At the r²SCAN level, MoPt2-type CrNi2 (Immm) shows an average volume of chromium atoms by Bader partitioning of 10.0 Å^3 and an average volume of nickel atoms by Bader partitioning of 11.7 Å^3.

At the r²SCAN+rVV10 level, As2Te (P-3m1) shows an average volume of arsenic atoms by Bader partitioning of 22.2 Å^3 and an average volume of tellurium atoms by Bader partitioning of 30.4 Å^3.

At the r²SCAN+U level, Sr₂CoTiO₆ (P4/mmm, tetragonal) shows an average volume of strontium atoms by Bader partitioning of 15.2 Å^3, an average volume of cobalt atoms by Bader partitioning of 6.8 Å^3, an average volume of titanium atoms by Bader partitioning of 6.6 Å^3 and an average volume of oxygen atoms by Bader partitioning of 12.0 Å^3.

At the r²SCAN level, ZrTaAl4 (F-43m) shows an average volume of zirconium atoms by Bader partitioning of 15.6 Å^3, an average volume of tantalum atoms by Bader partitioning of 21.2 Å^3 and an average volume of aluminum atoms by Bader partitioning of 15.6 Å^3.

According to r²SCAN, ZrPdPt4 (Cmcm) has an average volume of zirconium atoms by Bader partitioning of 11.4 Å^3, an average volume of palladium atoms by Bader partitioning of 14.8 Å^3 and an average volume of platinum atoms by Bader partitioning of 17.3 Å^3.

According to r²SCAN, Y₂Zn₂Al₃ (Cmcm, orthorhombic) has an average volume of yttrium atoms by Bader partitioning of 17.1 Å^3, an average volume of zinc atoms by Bader partitioning of 22.0 Å^3 and an average volume of aluminum atoms by Bader partitioning of 19.4 Å^3.

At the r²SCAN level, ZrAg₂ (I4/mmm, tetragonal) shows an average volume of zirconium atoms by Bader partitioning of 15.6 Å^3 and an average volume of silver atoms by Bader partitioning of 20.6 Å^3.

According to r²SCAN, TmFe2B2 (I4/mmm) has an average volume of thulium atoms by Bader partitioning of 12.6 Å^3, an average volume of iron atoms by Bader partitioning of 11.0 Å^3 and an average volume of boron atoms by Bader partitioning of 10.7 Å^3.

At the r²SCAN+U level, Li₂GaVO₄ (P-1, triclinic) shows an average volume of lithium atoms by Bader partitioning of 3.0 Å^3, an average volume of gallium atoms by Bader partitioning of 6.9 Å^3, an average volume of vanadium atoms by Bader partitioning of 7.7 Å^3 and an average volume of oxygen atoms by Bader partitioning of 12.8 Å^3.

At the r²SCAN level, La₂GaSbO₇ (Imma, orthorhombic) shows an average volume of lanthanum atoms by Bader partitioning of 17.7 Å^3, an average volume of gallium atoms by Bader partitioning of 7.7 Å^3, an average volume of antimony atoms by Bader partitioning of 9.2 Å^3 and an average volume of oxygen atoms by Bader partitioning of 13.4 Å^3.

At the r²SCAN+U+rVV10 level, Hg₂V₃Br₈ (C2/m, monoclinic) shows an average volume of mercury atoms by Bader partitioning of 43.0 Å^3, an average volume of vanadium atoms by Bader partitioning of 10.8 Å^3 and an average volume of bromine atoms by Bader partitioning of 33.1 Å^3.

According to r²SCAN, MnNi₄Cu (P2₁/m, monoclinic) has an average volume of manganese atoms by Bader partitioning of 10.2 Å^3, an average volume of nickel atoms by Bader partitioning of 11.4 Å^3 and an average volume of copper atoms by Bader partitioning of 11.2 Å^3.

At the r²SCAN+U level, BiMnWO₆ (Cc, monoclinic) shows an average volume of bismuth atoms by Bader partitioning of 18.2 Å^3, an average volume of manganese atoms by Bader partitioning of 7.9 Å^3, an average volume of tungsten atoms by Bader partitioning of 8.6 Å^3 and an average volume of oxygen atoms by Bader partitioning of 13.8 Å^3.

At the r²SCAN level, AcPdPt2Ga2 (P-3m1) shows an average volume of actinium atoms by Bader partitioning of 24.6 Å^3, an average volume of palladium atoms by Bader partitioning of 16.7 Å^3, an average volume of platinum atoms by Bader partitioning of 24.7 Å^3 and an average volume of gallium atoms by Bader partitioning of 13.4 Å^3.

At the r²SCAN level, RhPd₅Sn₂ (Pbam, orthorhombic) shows an average volume of rhodium atoms by Bader partitioning of 16.3 Å^3, an average volume of palladium atoms by Bader partitioning of 16.0 Å^3 and an average volume of tin atoms by Bader partitioning of 15.3 Å^3.

According to r²SCAN+rVV10, LaIn2SnTe4 (P2/m) has an average volume of lanthanum atoms by Bader partitioning of 23.7 Å^3, an average volume of indium atoms by Bader partitioning of 26.0 Å^3, an average volume of tin atoms by Bader partitioning of 26.8 Å^3 and an average volume of tellurium atoms by Bader partitioning of 41.0 Å^3.